Simulation summary

With transition-state theory on r²SCAN+rVV10 with PBEsol's prefactor, we obtain for a lone Ni adatom at a step of Nb(110) whose edge runs along a close-packed row (remark: this method missed its lab check on barriers; the program warned about an electronic state; the slab's magnetism may be an artefact) a hopping rate per path along the step edge, at its foot, at 25 °C of 170000 s⁻¹, a hopping rate per path along the step edge, at its foot, at 100 °C of 4.9e+06 s⁻¹, a hopping rate per path along the step edge, at its foot, at 250 °C of 2.2e+08 s⁻¹ and a hopping rate per path along the step edge, at its foot, at 400 °C of 1.8e+09 s⁻¹. With transition-state theory on RPBE with r²SCAN+rVV10's prefactor, we obtain for a lone Mg adatom at a step of Pt(100) whose edge runs along a close-packed row (remark: the same calculation in r2SCAN+rVV10 missed its lab check on barriers) a hopping rate per path along the step edge, at its foot, at 25 °C of 310000 s⁻¹, a hopping rate per path along the step edge, at its foot, at 100 °C of 8.9e+06 s⁻¹, a hopping rate per path along the step edge, at its foot, at 250 °C of 4.2e+08 s⁻¹ and a hopping rate per path along the step edge, at its foot, at 400 °C of 3.5e+09 s⁻¹. Calculations on a single In adatom at a type-A step edge (square microfacet) of Rh(111) with transition-state theory on RPBE with PBEsol's prefactor (remark: the same calculation in r2SCAN+rVV10 missed its lab check on barriers) yield a hopping rate per path along the step edge, at its foot, at 25 °C of 1.8e+07 s⁻¹, a hopping rate per path along the step edge, at its foot, at 100 °C of 1.9e+08 s⁻¹, a hopping rate per path along the step edge, at its foot, at 250 °C of 3e+09 s⁻¹ and a hopping rate per path along the step edge, at its foot, at 400 °C of 1.4e+10 s⁻¹. Calculations on a single Fe adatom at a type-A step edge (square microfacet) of Ag(111) with transition-state theory on RPBE with r²SCAN+rVV10's prefactor (remark: the same calculation in r2SCAN+rVV10 missed its lab check on barriers) yield a hopping rate per path along the step edge, at its foot, at 25 °C of 1.1e+07 s⁻¹, a hopping rate per path along the step edge, at its foot, at 100 °C of 1.4e+08 s⁻¹, a hopping rate per path along the step edge, at its foot, at 250 °C of 2.6e+09 s⁻¹ and a hopping rate per path along the step edge, at its foot, at 400 °C of 1.3e+10 s⁻¹. Calculations on a single Zr adatom at a B step (with a triangular microfacet) of Cu(111) with transition-state theory on r²SCAN+rVV10 (remark: this method missed its lab check on barriers; the adatom is metastable, as it's lower once it enters or rearranges the surface) yield a hopping rate per path along the step edge, at its foot, at 25 °C of 5.9e+08 s⁻¹, a hopping rate per path along the step edge, at its foot, at 100 °C of 3e+09 s⁻¹, a hopping rate per path along the step edge, at its foot, at 250 °C of 1.9e+10 s⁻¹ and a hopping rate per path along the step edge, at its foot, at 400 °C of 5.4e+10 s⁻¹.